First-principles data

At the r2SCAN+rVV10 level, Y6Ge2SbTe3 (C2/m, no. 12) shows a plasma frequency of 2.94 eV, a rms Fermi velocity of 6.83 ×10⁵ m/s, a resistivity times mean free path of 39.5 ×10⁻¹⁶ Ω m², a lowest plasma frequency of 2.66 eV, a highest plasma frequency of 3.16 eV and a resistivity times mean free path along best axis of 34.5 ×10⁻¹⁶ Ω m².
At the r²SCAN level, V3Ga (P4/mmm) shows a unscreened plasma energy of free electrons of 2.59 eV, a least unscreened plasma energy over polarisations of 2.29 eV, a lowest plasmon of 18.66 eV, a sunlight absorbed by an opaque piece of 42 %, a daylight through a 10 nm film of 17 % and a width of hyperbolic range of 0.00 eV.
According to r²SCAN, LaNi2Al9 (P6/mmm, no. 191) has a colour CIELAB (L*) of 85, a colour CIELAB (a*) of -2, a colour CIELAB (b*) of 2 and a colour CIELAB (C*) of 3.
At the r²SCAN level, Ni4Zn (R-3m, no. 166) shows a plasma frequency of 5.02 eV, a rms Fermi velocity of 3.26 ×10⁵ m/s, a resistivity times mean free path of 7.23 ×10⁻¹⁶ Ω m², a lowest plasma frequency of 3.99 eV, a highest plasma frequency of 5.47 eV and a resistivity times mean free path along best axis of 5.87 ×10⁻¹⁶ Ω m².
At the r²SCAN level, CuAuIn2 (Amm2, no. 38) shows a states at the Fermi level per eV per atom of its element (Cu 3d) of 0.080, a states at the Fermi level per eV per atom of its element (Au 5d) of 0.074, a states at the Fermi level per eV per atom of its element (In 5s) of 0.11 and a states at the Fermi level per eV per atom of its element (In 5p) of 0.33.
According to HSE, SnTeSe3 (P6_3mc, no. 186) has a calculated least direct gap of 0.05 eV, a calculated band gap with spin-orbit coupling of 0.07 eV and a calculated least direct gap with spin-orbit coupling of 0.10 eV.
According to r2SCAN+rVV10, BaPb2(BO3)2 (P-3, no. 147) has a distance to the next valence band of 0.19 eV.
At the r²SCAN level, V5P4 (I4/m, no. 87) shows a bulk modulus of 126 GPa.